Computed values

With r2SCAN ΔSCF on r2SCAN+rVV10 geometries, we obtain for a surface Ge atom (bonded to H and 2 Ge, and to O of the adsorbate; 1.6 Å below the adsorbate-free surface's top heavy atom) beside reacted O3 (split into O (on Ge) and O2 (on Ge)) on Ge(100)-2×1 surface saturated with H–Ge–Ge–OH dimers, all oriented the same way within a row (coverage 0.78 × 10¹⁴ cm⁻²) (remark: a 3p hole stands in for the 3d one; other products may be lower) a core-level Ge 3d5/2 binding energy (from the vacuum level of the adsorbate-free surface, calibrated to one measured line) of 34.56 eV, a core-level Ge 3d5/2 binding-energy shift (relative to the substrate's own line) of 0.72 eV, an initial-state part of the Ge 3d5/2 shift (relative to the substrate's own line) of 0.24 eV and a final-state (screening) part of the Ge 3d5/2 shift (relative to the substrate's own line) of 0.48 eV.
Calculations on the etch step (*Si)2SiF2 + Cl2(g) → (*Si)SiClF2 + *SiCl (Cl2 breaking the Si-Si back bond; once the site has reacted with 1 F2) on (2×1) Si(100) with one fluorine atom chemisorbed on each atom of the surface dimers (1.18 nm² supercell) with HSE06-D3(BJ)//r2SCAN+rVV10 with a CCSD(T) cluster correction (remark: r2SCAN+rVV10 missed its lab check on barriers; a lower path may exist; for an etchant aimed at that atom, though a free one may go elsewhere; the molecule's second half may instead land elsewhere or escape) yield a reverse barrier of 3.47 eV.
With DD-r2SCAN, we obtain for the Te vacancy (V_Te) in zinc-blende ZnTe (net magnetization 0 μB (q = +2), 1 μB (q = +1)) (remark: one charge is never the lowest (negative U)) a mass-weighted displacement ΔQ between the charge states (+2/+1) of 8.92 amu^½ Å and a largest displacement of an atom between the charge states (+2/+1) of 0.98 Å.
Calculations on an In atom (bonded to 6 O at 2.07 to 2.35 Å) in amorphous oxide of In and Ga in the atomic ratio 1:2 (pristine, quenched model 8) with DFT (r2SCAN) (remark: such values missed their lab check, which had only other elements; a learned potential made the glass; the sign means little, as η is near 1) yield a quadrupole coupling C_Q of ¹¹⁵In of 239 MHz and a field-gradient asymmetry η of 0.96.
Calculations on a P-on-In antisite defect (P_In) in zinc-blende indium monophosphide (charge +1, spin 1/2, about C3v symmetry, nucleus: P with 3 In at 2.56 to 2.57 Å and 1 P at 2.61 Å, with the most spin) with r2SCAN on HSE06 geometries (remark: its structure isn't quite that of the measured centre; the isotropic part lacks core polarization) yield an isotropic ³¹P hyperfine coupling a of 743 MHz and an axial ³¹P hyperfine coupling b (A∥ = a + 2b) of 101 MHz.
Calculations on Pt replacing Si (Pt_Si) in 4H-carborundum (4H polytype, charge -1, spin 3/2, on the hexagonal site of Si, about C3v symmetry, nucleus: Si with 4 C at 1.84 to 1.90 Å, 3.09 Å from the atom with the most spin, mean of 6 alike) with hybrid DFT (HSE06) yield a net spin on the atom (in its Voronoi cell) of 0.031 electrons and a net d spin on the atom (in its PAW sphere) of 0.011 electrons.
With HSE06-D3(BJ)//r2SCAN+rVV10 with a ωB97M-V cluster correction, we obtain for the reaction O-H* + O-Mg(C5H5)* → (O)2Mg* + CpH (later ligand exchange; following O-H* + MgCp2 → O-Mg(C5H5)* + CpH; the grafted Mg is bonded to one O and one OH of the surface) on OH-terminated α-cristobalite SiO2(101) with 4.9 OH nm⁻² as single silanols (1.63 nm² surface cell) (remark: r2SCAN+rVV10 missed its lab check on barriers; a lower path may exist; may be largely strain) an activation barrier of 0.43 eV, a reverse barrier (from the adsorbed products) of 0.62 eV and an overall barrier (largest rise from any state to a later one, desorption included) of 0.93 eV.
With ωB97M-V/C-PCM//B3LYP-D4, we obtain for the aqueous oxidation of the Si-Si bond of SiF3-Si(SiH3)2GeH3 (a cluster model of SiGe) by HO2⁻ (3 further explicit waters, etchant at 1 mol/L, an alternative to the lowest path found, multistep oxidation) (remark: this method missed its lab check; rough, as a constrained structure stands in for a saddle) a Gibbs energy barrier at 25 °C (largest rise from the reactants or any minimum reached first) of 86.7 kJ/mol.